DFT results

| Crystal | Space group | System | Functional | Remark | Result |
|---|---|---|---|---|---|
| TiMoAuAl | Pmmm | neutral antisite Al on the Ti sublattice, supercell size: 32 atoms | DFT (r2SCAN) | - | average nearest-neighbor outward relaxation at the defect site -0.005 Å; largest displacement magnitude among host-lattice atoms 0.039 Å |
| RbInBiH | R3m | neutral vacancy on the H sublattice, supercell size: 32 atoms | DFT (r2SCAN) | - | average nearest-neighbor outward relaxation at the defect site -0.174 Å; largest displacement magnitude among host-lattice atoms 0.174 Å |
| Ba<sub>2</sub>Ag<sub>4</sub>BiAs<sub>3</sub> | P-4m2 | neutral antisite Bi on the As sublattice (5-fold site), supercell size: 30 atoms | DFT (r2SCAN) | - | average nearest-neighbor outward relaxation at the defect site 0.202 Å; largest displacement magnitude among host-lattice atoms 0.243 Å |
| RuIr<sub>7</sub> | Fm-3m | neutral vacancy on the Ir sublattice (next to 12 Ir), supercell size: 32 atoms | DFT (r2SCAN) | - | average nearest-neighbor outward relaxation at the defect site -0.014 Å; largest displacement magnitude among host-lattice atoms 0.014 Å |
| HfTiPt<sub>2</sub>Se<sub>8</sub> | P2/m | neutral vacancy on the Se sublattice (site 2 of 4), supercell size: 24 atoms | r2SCAN+D3(BJ) | - | average nearest-neighbor outward relaxation at the defect site 0.035 Å; largest displacement magnitude among host-lattice atoms 0.047 Å |
| Ca<sub>3</sub>LaAl<sub>8</sub> | R3m | neutral vacancy on the Al sublattice (site 2 of 4), supercell size: 48 atoms | DFT (r2SCAN) | - | average nearest-neighbor outward relaxation at the defect site 0.040 Å; largest displacement magnitude among host-lattice atoms 0.081 Å |
| BaAuCu | P-6m2 | neutral vacancy on the Au sublattice, supercell size: 24 atoms | DFT (r2SCAN) | - | average nearest-neighbor outward relaxation at the defect site 0.151 Å; largest displacement magnitude among host-lattice atoms 0.151 Å |
| IrGaS | Pmn2<sub>1</sub> | neutral antisite S on the Ir sublattice, supercell size: 24 atoms | DFT (r2SCAN) | doubtful: the result may have an error that comes from the set-up or the analysis | average nearest-neighbor outward relaxation at the defect site 0.103 Å |
| MnFeAl<sub>2</sub> | Fm-3m | neutral antisite Fe on the Al sublattice, supercell size: 32 atoms | DFT (r2SCAN) | - | average nearest-neighbor outward relaxation at the defect site -0.003 Å; largest displacement magnitude among host-lattice atoms 0.023 Å |
| CsRbK<sub>2</sub>Cl<sub>4</sub> | P2/m | neutral vacancy on the Rb sublattice, supercell size: 32 atoms | DFT (r2SCAN) | - | average nearest-neighbor outward relaxation at the defect site 0.231 Å; largest displacement magnitude among host-lattice atoms 0.258 Å |
| Y<sub>3</sub>In<sub>4</sub> | R-3 | neutral vacancy on the In sublattice (8-fold site), supercell size: 28 atoms | DFT (r2SCAN) | - | average nearest-neighbor outward relaxation at the defect site -0.097 Å; largest displacement magnitude among host-lattice atoms 0.131 Å |
| In<sub>4</sub>GaN<sub>5</sub> | R3m | neutral vacancy on the N sublattice (site 1 of 5), supercell size: 30 atoms | DFT (r2SCAN) | - | average nearest-neighbor outward relaxation at the defect site -0.078 Å; largest displacement magnitude among host-lattice atoms 0.091 Å |